{"compound": "second transition state (TS2) in the mechanism by which HF cleaves the W–O bond of WO₂(OH)-OWO₂OH (a cluster representing WO₃) in water", "system": "3 further explicit waters, etchant at 1 mol/L, a path on which the metal first binds the new group; at this point: H transfer", "method": "ωB97M-V/SMD//B3LYP-D4", "W–O(leaving group) Wiberg bond index": 0.82, "IAO partial charge of the central W [e]": 2.16, "IAO partial charge of the leaving oxygen atom [e]": -0.84}